| compound | space group | system | method | remark | isotropic hyperfine coupling constant of ¹⁷⁷Hf [MHz] | ¹⁷⁷Hf dipolar HFC A_dip (A∥ = A_iso + 2A_dip) [MHz] |
|---|---|---|---|---|---|---|
| monoclinic hafnium oxide | P2₁/c | hafnium-site lutetium neighboring hafnium-site zirconium, charge 0, spin 1/2, about C1 symmetry, nucleus: Hf with 7 O at 2.04 to 2.21 Å, 2.21 Å from the atom with the most spin | HSE06 | the isotropic part lacks core polarization | -14.6 | -0.68 |